formula & symmetry & case & functional & remark & result \\
\hline
Si2H6* dissociation to 2 SiH3* on the Si-terminated (112) surface of tetragonal WSi2 with 16.9 F adatoms per nm² & - & surface cell area 1.24 nm² & rev-vdW-DF2 & not checked against measurements; the surface itself rearranges; the layer rearranges into a lower form than its reference; the layer rearranges into a higher form than its reference, and a lower one may exist; the layer has a lower arrangement that the search missed; may include a further rebuilding of the surface & ΔE_rxn (species adsorbed separately) 0.95 eV \\
wurtzite ZnO(10-10) fluorinated to 11.9 F/nm² & - & surface O atom (bonded to 4 Zn; 1.6 Å below the adsorbate-free surface's top heavy atom) beside intact adsorbed iPrOH, adsorption density 0.75 nm⁻² & r2SCAN on r2SCAN+rVV10 geometries & the surface is metastable, as it has a lower form; a bond of the surface opens & Bader effective charge of oxygen in the ground state -1.24 e; Bader atomic charge q(O) in the core-hole final state, hole charge counted -0.78 e \\
alpha-cristobalite SiO2 (101) surface carrying 4.9 × 10¹⁴ single silanols/cm² & - & band of the bend of OH bonded to Hf (mixed with the motion of the slab's own bonds; torsion of OH bonded to Si; one mode per cell) at the reacting site before the step Hf-O-H* + ZnEt2 → Hf-O-ZnEt* + C2H6 (earlier: HfCl4 binds at O-H and loses Cl as HCl, then H2O replaces the grafted group's Cl with OH, releasing HCl (three times)), cell area 1.6 nm² & rev-vdW-DF2 & such values missed their lab check in r2SCAN+rVV10; less sure, as it couples to atoms that were held & ω_harm 637 cm^-1 \\
monoclinic HfO2(-111) ALD starting surface with 2.3 terminal hydroxyls and 2.3 bridging hydroxyls (OH) per nm² & - & reaction O-H* + ZrCl4 → O-ZrCl3* + HCl (first ligand exchange), 1.31 nm² surface cell & transition-state theory on r2SCAN+rVV10 & this method missed its lab check on barriers; a lower path may exist; other bonds change too; the products lie above the transition state & common logarithm of the rate constant in s⁻¹ for the adsorbed reactant to cross the barrier at 100 °C -1.2; common logarithm of the rate constant in s⁻¹ for the adsorbed reactant to cross the barrier at 200 °C 1.8; common logarithm of the rate constant in s⁻¹ for the adsorbed reactant to cross the barrier at 300 °C 3.7; common logarithm of the rate constant in s⁻¹ for the adsorbed reactant to cross the barrier at 400 °C 5.1 \\
Rh(100) with adsorbed cyclo-C(CH2CH3)CH2CH2CH2CH2 & - & - & rev-vdW-DF2 & - & minimum adsorbate–surface H–Rh distance 1.96 Å; minimum adsorbate–surface C–Rh distance 2.14 Å; maximum C-C bond length within the adsorbate 1.54 Å; length of the longest C-H bond within the adsorbed species 1.15 Å \\
clean iridium (111) surface & - & reaction OMe* → H2C=O* + H* (ligand's decomposition on a metal; following MeOH → OMe* + H), 1.02 nm² surface cell & RPBE//r2SCAN+rVV10 & - & activation barrier 0.28 eV; reverse reaction barrier 0.26 eV \\
Si3H8* → SiH3SiHSiH3* + H* on the Si-terminated NiSi2(111) surface with 5.2 CH2CHCH2/nm² preadsorbed & - & surface cell area 1.15 nm² & optB88-vdW//rev-vdW-DF2 & the same calculation in rev-vdW-DF2 missed its lab check on clean surfaces' barriers; the layer has a lower arrangement that the search missed; the surface itself rearranges; the layer rearranges into a lower form than its reference; the search may have missed a lower arrangement of the layer; the barrier may be too low, as DFT didn't follow the whole path & transition-state energy relative to the gas-phase reactant 0.86 eV \\
pristine (111) facet of Pt & - & ordered monolayer of the phosphonic acid C6H6F9O3P (R-PO(OH)2 → RPO3H* + ½ H2, R = 1H,1H,2H,2H-perfluorohexyl) & BEEF-vdW on rev-vdW-DF2 geometries & this kind of calculation missed its lab check & most stable coverage by energy per molecule (among 2.5, 3 and 3.75) 3.75 molecules/nm² \\
Ar at the [1-10] Σ11 (332) symmetric tilt grain boundary in bcc Mo & - & one impurity atom per 0.93 nm² & RPBE & only its sign in r2SCAN was checked against measurements & free-surface minus interface segregation energy per solute atom (Rice-Wang, negative = embrittling), with the most stable site on either fracture surface -6.62 eV \\
amorphous indium-gallium oxide (1:1 In:Ga) & - & In atom (bonded to 5 O; 3.89 Å from the defect) at an O vacancy holding one H (charge +1; as H on metal; the missing O was bonded to 3 Ga; nearest metals Ga at 1.7 Å, Ga at 2.0 Å, Ga at 2.3 Å, Ga at 3.3 Å and In at 3.5 Å) & r²SCAN & such values missed their lab check, which had only other elements; a learned potential made the glass & nuclear quadrupole interaction constant C_Q(¹¹⁵In) -277 MHz; electric-field-gradient (EFG) asymmetry η 0.09 \\
wurtzite ZnO with Ga on 12.5% of the cation sites and compensating vacancies on 6.25% of the cation sites & - & stress-free, one quasi-random Zn39Ga6O48 cell & r2SCAN+rVV10 & - & average AIM (Bader) charge of Zn 1.29 e; average AIM (Bader) charge of Ga 1.92 e; average AIM (Bader) charge of O -1.29 e \\
amorphous Ga-Zn oxide (Ga:Zn = 5:1) & - & Zn atom (bonded to 4 O; 3.79 Å from the defect) at an O vacancy with one H 2.8 Å away (charge -1; as H on metal; the missing O was bonded to 3 Ga; the metals nearest to the vacant site are Ga at 1.5 Å, Ga at 1.6 Å, Ga at 2.3 Å, Ga at 2.9 Å and Ga at 3.1 Å) & r²SCAN & such values missed their lab check; a learned potential made the glass; metals trap two of the electrons & QCC C_Q for Zn-67 13.3 MHz; electric-field-gradient (EFG) asymmetry η 0.32 \\
OH/H-terminated Ge(100)-(2×1) (one of each per dimer, all OH on the same side of the dimer row) & - & Cl atom (bonded to Ge of the surface; accepting an H bond from O) of reacted HfCl4 (split into Cl3HHfO (with OH from the slab, on O) and Cl (on Ge)), adsorption density 0.78 nm⁻² & HSE06 ΔSCF on r2SCAN+rVV10 geometries & its lab check passed, but had no case like this; other products may be lower & Cl 2p3/2 BE (vs. E_vac of the adsorbate-free surface, one-point calibration to experiment) 203.44 eV \\
α-Al2O3 & R-3c & Ir on the Al site (Ir_Al), charge -2, spin 1, about C3 symmetry, nucleus: Ir with 6 O at 2.13 to 2.32 Å, part of the defect and with the most spin & HSE06 & transition-metal guests' couplings missed their lab check; this charge is never the stable one; much of the isotropic part may be the PAW potential's error; the PAW potential made test molecules' isotropic parts too large; the orbital term is left out, and may be large; the isotropic part lacks core polarization; in a test radical the isotropic part was over 25% off the all-electron value & ¹⁹³Ir isotropic hyperfine coupling constant A_iso -137 MHz \\
amorphous Ga-Zn oxide (Ga:Zn = 1:5) & - & O atom (bonded to 4 Zn; 2.64 Å from the defect) at an O vacancy holding one H (charge -1; as H on metal; the missing O was bonded to 2 Ga and 1 Zn; nearest metals Ga at 1.4 Å, Ga at 1.6 Å, Zn at 1.7 Å, Zn at 3.2 Å and Zn at 3.3 Å) & LAK on r2SCAN geometries & such values missed their lab check; a learned potential made the glass; it may ionize in a larger cell; metals trap two of the electrons, and in HSE06 such forms are almost never as stable as charge +1 & ¹⁷O quadrupolar coupling constant C_Q 1.98 MHz \\
amorphous gallium-zinc oxide (2:1 Ga:Zn) & - & O atom (bonded to 2 Ga and 1 Zn; 2.79 Å from the defect) at an O vacancy holding one H (charge +1; as H on metal; the missing O was bonded to 2 Ga and 2 Zn; nearest metals Ga at 1.7 Å, Ga at 2.2 Å, Zn at 2.5 Å, Zn at 2.5 Å and Zn at 2.9 Å) & r²SCAN & not checked against measurements; a learned potential made the glass; without the cell's charged background, about 0.2 eV higher per unit of positive charge; with the core hole its sign may differ & initial-state O 1s core-level binding energy shift relative to the O average in the defect-free film 0.19 eV; defect-induced initial-state shift in the O 1s binding energy of the same atom 0.13 eV \\
beta-Ga2O3 & C2/m & Nb on the Ga site (Nb_Ga), Ga octahedral site, q=+1, 1 unpaired e⁻, no phonon scattering by free carriers, 1E20 cm-3, axes ordered b < c < a & r2SCAN + T-matrix and Boltzmann transport & this method missed its lab check on dopants that give free carriers; the defect's scattering is probably a little low; leaves out scattering by the defect's spin or reorientation & lattice contribution to the thermal conductivity parallel to a at 300 K 13.2 W/m·K; κL along b at 300 K 20.9 W/m·K; κ_lat normal to the ab plane at 300 K 16.9 W/m·K \\
zinc-blende SiGe & F-43m & Ga on Si's site next to interstitial O, an ordered alloy, charge -1, Cs symmetry, atom: the defect's O, with 1 Si and 1 Ge as neighbours & r²SCAN & - & on-site force constant along the stiffest axis (all other atoms fixed) 46.9 eV/Å²; on-site IFC (intermediate axis, other atoms fixed) 6.67 eV/Å²; minimum principal value of the onsite force-constant tensor Φii (all other atoms clamped) 1.21 eV/Å² \\
amorphous In-Ga-Zn oxide (In:Ga:Zn = 2:1:3) & - & Zn atom (bonded to 4 O; 3.88 Å from the defect) at interstitial H (charge -1; as a hydroxyl; nearest metals Zn at 2.5 Å, Zn at 2.5 Å, In at 2.7 Å, Ga at 2.7 Å and Zn at 3.2 Å) & r²SCAN & such values missed their lab check; a learned potential made the glass; it may ionize in a larger cell; metals trap two of the electrons, and in HSE06 such forms are almost never as stable as charge +1 & QCC C_Q for Zn-67 26.9 MHz; electric-field-gradient (EFG) asymmetry η 0.51 \\
Mo at the coincidence interface of Cu(111) with N-terminated TiN(111) & - & one solute atom per 0.66 nm², matched at 4:3 surface cells, rotated by 30°, TiN strained by -2.4% and -2.4% & r²SCAN & not checked against measurements; an idealized interface, with no sites tried inside the TiN; the two sides sheared, so it depends on the coverage & segregation energy at the most stable site, relative to a substitutional site in bulk Cu (negative = favorable segregation) -1.62 eV \\
rock-salt MgO supercell with 1 of its 16 Mg atoms replaced by Zn & - & relaxed to zero stress & PBEsol & not checked against measurements & formation energy from 0.937 MgO (rock salt) + 0.063 ZnO (wurtzite) 11.1 meV per formula unit \\
gaseous CF3COOH & - & name: trifluoroacetic acid & binary-encounter-Bethe (BEB) theory on G0W0 levels//ωB97X-D3(BJ) & this method missed its lab check & maximum total electron-impact ionization cross section 9.62 Å² \\
Si2N2O & Cmc21 & Ca migration by the interstitial mechanism, path: the lowest for long-range travel along one line, charge +2 & PBEsol & not checked against measurements & lowest eigenvalue of the saddle-point elastic dipole tensor relative to the orientation-averaged ground state (positive for lattice expansion) -3.0 eV; intermediate principal value of the saddle-point elastic dipole tensor relative to the orientation-averaged ground state (positive = expansive) -0.8 eV; ΔP_max, largest principal elastic dipole of the transition state after subtracting the orientation-averaged ground-state dipole (positive for dilatation of the crystal) 9.2 eV \\
B1 MgO & - & Fe on the Mg site (Fe_Mg), charge -1, spin 3/2, about D2h symmetry, nucleus: Fe with 6 O at 2.22 to 2.23 Å, part of the defect and with the most spin & HSE06 & transition-metal guests' couplings missed their lab check; the orbital term is left out, and may be large & isotropic ⁵⁷Fe hyperfine coupling constant A_iso -22.0 MHz; anisotropic ⁵⁷Fe hyperfine coupling constant b (A∥ = a + 2b) -3.77 MHz \\